ωB97X-D3(BJ) run on the gas-phase ligand exchange Co(acac)2 + SiH2I2 → Co(acac)I + SiH2IOC(CH3)(CHC(CH3)(O)), acac: acetylacetonate finished: Co–O bond distance (reacting bond, first reactant) = 1.95 Å, Mayer bond index for the Co-O bond that reacts in the first reactant = 0.97, Hirshfeld stockholder charge of the first reactant's cobalt atom = 0.43 e, bond distance d(Si–I) (reactant 2, reacting bond) = 2.41 Å, Mayer bond index for the Si-I bond that reacts in the second reactant = 1.18, Hirshfeld charge of the silicon atom in the second reactant = 0.24 e